DFT results

## NbPb2C2Sn [Imm2], at 3 GPa
r²SCAN results
density of states within about 0.2 eV of the Fermi energy: 0.649 states/eV per atom

## Cs2SnI6 [Fm-3m]
HSEsol results
calculated smallest valence-to-conduction band gap at the same k-point: 0.629 eV

## YScGaN3 [I4mm, #107], same cell size and shape as YScInN3
LDA results
calculated smallest valence-to-conduction band gap at the same k-point: 0.438 eV

## Mg2CdCaSe4 [Cm, #8]
PBE+D3 results
calculated smallest valence-to-conduction band gap at the same k-point: 1.954 eV

## LuAgTa4O12 [P-1, #2]
HSE06+D3(BJ)-ATM results
calculated band gap: 3.93 eV

## TiNbN2 [Pmm2, #25], same cell size and shape as TiWN2
PBEsol results
calculated band gap: 0.00 eV

## CdZn3Se4 [Pmm2, #25], ε_biax = +3.6% in the (100) plane, all other strains zero
PBE results
mean NN distance: 2.566 Å
shortest Zn nearest-neighbour distance: 2.538 Å
maximum first-shell bond length around zinc: 2.583 Å

## MoSeTe [P63mc]
optB88-vdW results
cell volume per atom: 24.3 Å^3/atom